compound, symmetry, functional, theoretical band gap [eV]
Ca3CdSe4, No. 221, r2SCAN+rVV10, 0.14
BaMgTe2, No. 140, r2SCAN+rVV10, 1.57
CuInO3, Pnma, HSE06, 2.14
AlTiTaN4, No. 12, r2SCAN, 0.00
CuMgNiCoSe4, No. 129, r2SCAN+rVV10, 0.00
Nb5Si2, No. 137, r2SCAN, 0.00
AgGaAl2, No. 166, r2SCAN, 0.00
Sc2Ir5AlB2, No. 127, r2SCAN, 0.00